According to HSE06, an O vacancy with added 2 H near the interface of SiO2 on Si(001) (model 2) (distance from interface 1 into the Si: 0.8 Å) (remark: one site in one model) has a net magnetic moment (spin only) in charge state -2 of 0.00 μB.

According to r²SCAN+rVV10, CO2 adsorbed on Si(100)-(2×1), with one NH2 and one H on each dimer, and every NH2 on the same side of the row (coverage 0.85 per nm², intact) (remark: at best metastable, as a reacted form is lower in r2SCAN+rVV10) has an adsorbate net charge from Bader analysis of -0.03 e and a vacuum-level change caused by the adsorbate of 0.06 eV.

According to HSE06 ΔSCF on r²SCAN+rVV10 geometries, a Si atom (in Cl3Si; bonded to 3 Cl, and to P of the surface) of the adsorbed product of the step Si2Cl6 → SiCl3* + SiCl3* (SiCl3 = trichlorosilyl) on bare InP(110) surface (0.68 nm⁻² coverage) (remark: its lab check passed, but had no case like this; the product may have lower forms) has a Si 2p3/2 core ionization energy (relative to the vacuum level of the surface with no adsorbate, calibrated using one experimental peak) of 108.01 eV.

At the r²SCAN molecular dynamics level, one impact of a neutral 50 eV Ar atom on W(110) without adsorbates (target at 0 K, bombarded at 75° to the normal, line of incidence 1.83 and 1.43 Å from two W atoms in the top surface plane) (remark: one trajectory, not a mean) shows an exit angle of the scattered Ar from the surface normal of 74 deg and an Ar scattering angle on reflection (0 = undeflected) of 31 deg.

According to r²SCAN on HSE06 geometries, the Zr–Al complex (Zr_Hf–Al_Hf) in monoclinic HfO2 in P21/c (charge 0, spin 1/2, about C1 symmetry, nucleus: Al with 6 O at 1.85 to 2.12 Å, part of the defect, 2.12 Å from the atom with the most spin) (remark: a lower, rearranged state exists; the isotropic part lacks core polarization) has an isotropic component of the aluminum-27 hyperfine interaction of -15.0 MHz and a ²⁷Al dipolar hyperfine coupling b (A_∥ = a_iso + 2b) of 0.66 MHz.

According to rev-vdW-DF2, Al(N(CH3)2)(CH3)* → Al(CH3)* + N(CH3)2* on the Al-terminated D0_23-ZrAl3(110) surface (remark: this method missed its lab check) has an E_TS − E_IS, with the adsorbed reactant as initial state of 0.72 eV.

At the r²SCAN+rVV10 level, the etch reaction CuCl(s) + 2 pyridine(g) → CuCl(py)2(g) (py = pyridine) of solid CuCl in F-43m shows an energy change of the overall reaction per etched atom of -0.08 eV.

At the rev-vdW-DF2 level, an ordered monolayer of the alkyne C12H5F17 (R-C≡CH → RCC* + ½ H2, R = 1H,1H,2H,2H-perfluorodecyl) on clean Co(0001) single-crystal surface (2.72 molecules/nm², 1 per cell) (remark: this kind of calculation missed its lab check; such tilts were far too large) shows an inclination of the molecular tails to the surface normal of 46 deg.

At the r2SCAN level, dissolved Os in RuTi in Pm-3m (rich limits set by the pure elements or spontaneous vacancies, ignoring other compounds) (remark: this method missed its lab check; may not be converged with the cell's size; this route is in doubt) shows an equilibrium E_a for Ti-vacancy-assisted diffusion from the ground-state site, Ru-rich of 6.14 eV and an activation energy for Ti-vacancy-mediated diffusion at equilibrium under Ti-rich conditions, referenced to the most stable site of 11.23 eV.

According to r²SCAN+rVV10, the reaction GaMe3 → GaMe2* + Me* (dissociative adsorption) on clean monoclinic ZrO2(-111) (1.33 nm² surface cell) (remark: the saddle may be that of another motion) has a TS bond length of the new Ga-O bond of 1.84 Å, a TS bond length of the new C-Zr bond of 2.29 Å and a TS bond length of the scissile Ga-C bond of 3.15 Å.

At the r2SCAN level, an O atom (neighbours Zn at 1.95 Å (which has 4 O), Zn at 1.96 Å (4 O), Zn at 1.96 Å (4 O), Zn at 2.01 Å (4 O)) in amorphous In-Zn-O with In:Zn = 1:5 (defect-free quenched configuration #4) (remark: not checked against measurements; a learned potential made the glass) shows an O 1s XPS binding energy shift (initial-state approximation) referenced to the mean of all O sites in the defect-free film of 0.16 eV.

At the r2SCAN level, a Zn atom (neighbours O at 1.87, 1.95 and 2.12 Å; H at 1.71 Å; nearest metal In at 2.88 Å; 1.71 Å from the defect) at an O vacancy holding one H (charge +1; as H on metal; the missing O was bonded to 2 In and 2 Zn; nearest metals Zn at 1.9 Å, In at 2.1 Å, In at 2.2 Å, Zn at 2.3 Å and Zn at 3.0 Å) in amorphous In-Zn-O with In:Zn = 1:1 (remark: not checked against measurements; a learned potential made the glass; without the cell's charged background, about 0.2 eV higher per unit of positive charge; with the core hole its sign may differ) shows a Zn 1s XPS binding energy shift (initial-state approximation) referenced to the mean of all Zn sites in the defect-free film of 0.81 eV and a Zn 1s binding energy shift without final-state effects, relative to the same atom in the absence of the defect of 0.67 eV.

At the PBEsol ΔSCF on r²SCAN+rVV10 geometries level, an N atom (in a molecule with no bond to the surface; bonded to N and 2 C; accepting an H bond from O) of intact adsorbed Me2NNH2 on α-cristobalite SiO2(101) with 4.9 single silanols per nm² (coverage 0.61 per nm²) (remark: its lab check passed, but had no case like this) shows a N 1s core ionization energy (relative to the vacuum level of the surface with no adsorbate, calibrated using one experimental peak) of 406.70 eV.

According to optB88-vdW//rev-vdW-DF2, Hf(CH3OH)(MeCp)2(NH) adsorbed on Hf/N-terminated HfN(100) (remark: the same calculation in rev-vdW-DF2 missed its lab check; a pose with a barely broken bond is lower; some starts fell apart, so it may be short-lived) has a formation energy w.r.t. Hf(s) + CH4(g) + H2O(g) + NH3(g) + H2(g) of 8.72 eV.

At the r²SCAN ΔSCF on r²SCAN+rVV10 geometries level, an N atom (bonded to 2 C, and to Zn of the surface) of intact adsorbed pyridine on hydroxyl-terminated wurtzite ZnO(0001) with bridging OH at a surface density of 5.6 nm⁻² (0.92 nm⁻² coverage) (remark: the slab has an unscreened polarization field; the slab's own field lowers the top's lines by roughly 0.2 eV against the substrate's; a bond of the surface opens; less sure, as electrons probably drifted into a level that the hole pulls down) shows a N 1s core ionization energy (relative to the vacuum level of the surface with no adsorbate, calibrated using one experimental peak) of 403.55 eV.

According to r2SCAN, an O atom (bonded to 3 Zn; 3.40 Å from the defect) at an O vacancy holding one H (charge +1; as H on metal; the missing O was bonded to 1 Ga and 3 Zn; nearest metals Ga at 1.9 Å, Zn at 2.0 Å, Zn at 2.5 Å, Zn at 2.6 Å and Zn at 3.5 Å) in amorphous Ga-Zn-O with Ga:Zn = 1:2 (remark: not checked against measurements; a learned potential made the glass; without the cell's charged background, about 0.2 eV higher per unit of positive charge; with the core hole its sign may differ) has an O 1s XPS binding energy shift (initial-state approximation) referenced to the mean of all O sites in the defect-free film of -0.19 eV and an O 1s binding energy shift without final-state effects, relative to the same atom in the absence of the defect of 0.07 eV.

At the r²SCAN on r²SCAN+rVV10 geometries level, a C atom (in C2H5; bonded to 2 H and C, and to Al of the surface) of reacted GaEt3 (split into C4H10Ga (on Al and N) and C2H5 (on Al)) on bare AlN(10-10) (coverage 1.08 per nm²) (remark: other products may be lower) shows a Bader atomic charge q(C) in the electronic ground state of -0.55 e, a final-state partial charge on C from Bader analysis, including the charge of the core hole of -1.28 e and an adsorbate's uptake of Bader electrons in response to core ionisation (overstates the charge transfer) of 0.18.

At the RPBE on rescaled r²SCAN geometries level, a freestanding (100) thin film (t = 1.1 nm) of AuAl2 in Fm-3m (7 atomic planes, top and bottom surfaces terminated by aluminum) (remark: this method missed its lab check on elements' work functions) shows an electron work function of 4.29 eV.

According to transition-state theory with Eckart tunneling on r²SCAN-D4//ωB97X-D3(BJ), the gas-phase abstraction Cu(dmap)2 + OH → Cu(CH3N(CH2)CH2CH(CH3)O)(dmap) + H2O (dmap: 1-dimethylamino-2-propoxide) (remark: not checked against measurements; spin-contaminated; overstated, as the saddle lies below the reactants) has a log10 of the high-pressure-limit rate constant (cm³ molecule⁻¹ s⁻¹) at 100 °C of -9.3, a log10 of the high-pressure-limit rate constant (cm³ molecule⁻¹ s⁻¹) at 200 °C of -9.3, a log10 of the high-pressure-limit rate constant (cm³ molecule⁻¹ s⁻¹) at 300 °C of -9.7 and a log10 of the high-pressure-limit rate constant (cm³ molecule⁻¹ s⁻¹) at 400 °C of -10.2.

According to binary-encounter-Bethe (BEB) theory on Hartree-Fock orbitals with an ωB97M-V threshold, gaseous GeH2(NH2) (name: amidodihydridogermanium) (remark: this method missed its lab check) has a maximum total electron ionization cross section σ_max of 6.99 Å².

According to harmonic transition-state theory on RPBE//rev-vdW-DF2, the reaction HCN* → CN* + H* on Al/Co-terminated CoAl(110) precovered with 14.3 Al per nm² (0.91 nm² cell) has a lg(k_fwd/s⁻¹) at 200 °C of 1.6, a lg(k_fwd/s⁻¹) at 300 °C of 3.8, a lg(k_fwd/s⁻¹) at 400 °C of 5.3, a log10 of the reverse rate coefficient in s⁻¹ per surface site at 300 °C, for unit coverages of the reacting species of -2.4 and a log10 of the reactive uptake coefficient per gas-surface collision at T = 300 °C of -5.1.

According to PBEsol, the F–Al complex (F_i–Al_Ge) in alpha-Ge (at the measured lattice, charge 0, C1 but nearly Cs symmetry, local vibrational mode: the highest of 4, shared by the defect's Al and F) (remark: the cell may be too small) has a harmonic vibrational frequency (64-site supercell, single k-point) of 595 cm^-1.

At the transition-state theory with Eckart tunneling on r²SCAN-D4//ωB97X-D3(BJ) level, TaH2Br3 + SiH4 → TaH3Br2 + SiH3Br (gas-phase ligand exchange) (remark: not checked against measurements) shows a log10 of the high-pressure-limit rate constant (cm³ molecule⁻¹ s⁻¹) at 100 °C of -25.2, a log10 of the high-pressure-limit rate constant (cm³ molecule⁻¹ s⁻¹) at 200 °C of -22.7, a log10 of the high-pressure-limit rate constant (cm³ molecule⁻¹ s⁻¹) at 300 °C of -21.0 and a log10 of the high-pressure-limit rate constant (cm³ molecule⁻¹ s⁻¹) at 400 °C of -19.8.

At the r²SCAN+rVV10//rev-vdW-DF2 level, the reaction CH3CHCH3* → CH3CCH3* + H* on Al/Cu-terminated η2-CuAl(001) (axes b < c < a) (remark: the same calculation in rev-vdW-DF2 missed its lab check) shows an E_TS − E_IS, with the adsorbed reactant as initial state of 1.64 eV.